First-principles data

Crystal & Symmetry & Case & Method & Mean density of states in a window of roughly ±0.2 eV centred on EF [states/eV per atom] \\
\hline
Al2AsN & P4/mmm & -4.5% axial strain along [100] at fixed cross-section & LDA (VWN) & 0.132 \\